Computed values

Task: estimate the transition-state theory on r2SCAN+rVV10 result for the reaction O-H* + Hf(NMe2)4 → O-Hf(NMe2)3* + HNMe2 (Hf(NMe2)4 = tetrakis(dimethylamido)hafnium) at a full inhibitor layer of butylphosphonic acid (bound by BuPO3H2 + OH* → PC4H10O3* + H2O; 3.3 per nm²), less one molecule per cell, on amorphous HfO2 with 6.7 OH per nm² (1.19 nm² cell, gas at 10 Pa) (remark: not checked against measurements; one patch of a glass that a learned potential made; with estimated vibrations).
Answer: Arrhenius activation energy referenced to the adsorbed state at 250 °C 0.02 eV, base-10 logarithm of the Arrhenius A factor for reaction from the adsorbed precursor state in s⁻¹ at 250 °C 8.6, log10 of the forward rate constant from the adsorbed state (s⁻¹) at 250 °C 8.4 and log10 of the reaction probability per surface collision at 250 °C -0.9

Q: What does r2SCAN+rVV10//rev-vdW-DF2 give for an adlayer of C6H6 on Si-terminated hexagonal MoSi2(10-11) (1.07 nm² cell) (remark: not checked against measurements; a forced packing, past saturation)?
A: The adsorption energy per adsorbate averaged over the adlayer, 2.8 per square nanometre, negative if bound is 0.20 eV.